Simulation summary

crystal	case	theory	remark	q_B(reacting Cu, TS) from Bader charge analysis [e]	q_B(reacting C, TS) from Bader charge analysis [e]	q_B(reacting H, TS) from Bader charge analysis [e]
clean Cu(111) surface	reaction HfCp(NMe2)3 → C11H22HfN3* + H* (by C-H scission; HfCp(NMe2)3 = (cyclopentadienyl)tris(dimethylamido)hafnium) at a full inhibitor layer of pyrrole (bound by pyrrole → C4H4N* + ½ H2; 4.0 per nm²), lateral cell area: 1.48 nm²	r2SCAN+rVV10	an unconfirmed saddle; the inhibitors move aside, over an unknown barrier	0.04	0.57	-0.22